Task: estimate the HSE06 result for Hf2PSe [R3m] (remark: doubtful: it includes the strain energy of another functional's geometry).
Answer: ΔE$_f$ -1.30 eV per atom

Q: What does PBEsol give for lanthanum-site lutetium in LaCN$_2$F [Cmcm] (1/6 substitution)?
A: The ΔE$_{sub}$ is 0.69 eV.

Task: estimate the HSEsol result for the (10-10) surface of Sc3GaO [P63/mmc] (5.3 Å film) (remark: doubtful: it includes the strain energy of another functional's geometry).
Answer: surface energy γ 1.36 J/m²

Task: estimate the r2SCAN+D3(BJ) result for a free-standing 2D crystal of niobium oxide dibromide (NbOBr$_2$) [P$\bar{1}$] (layer number N = 1).
Answer: average nearest-neighbor distance 2.227 Å, geometric thickness (center to center of the outermost atoms) 4.212 Å, cell length a 3.873 Å and b 7.003 Å

Task: estimate the PBEsol result for a (100)-oriented MnW$_4$ surface [I4/m] (slab thickness = 10.3 Å) (remark: doubtful).
Answer: work function 4.23 eV

Task: estimate the HSE06 result for HfZrNb2Si2 [I4mm].
Answer: calculated band gap 0.00 eV

Q: What does PET-OMat-S (machine-learned potential) give for a (110)-oriented AlZnCuPd surface [F$\bar{4}$3m] (slab thickness = 6.3 Å)?
A: The surface energy γ is 1.09 J/m².

Q: What does SCAN+rVV10 give for indium-site tin (site 6 of 7) in In$_7$P$_4$As$_2$Sb [Imm2] (1/14 substitution) (remark: doubtful: it includes the strain energy of another functional's geometry)?
A: The ΔE$_{sub}$ is 1.31 eV.